Computed values

compound & system & theory & remark & lg θ$_{eq}$ for molecular adsorption at 250 °C, with no reactions considered \\
\hline
a-SiO$_{2}$ (4.1 OH/nm²) & HfI4 adsorbed, supercell area 1.45 nm², p$_{gas}$ = 10 Pa & transition-state theory on ωB97M-V//r2SCAN+rVV10 & not checked against measurements; one patch of a glass that a learned potential made; the reference surface relaxed to a lower form; the slab has a lower form & -0.8 \\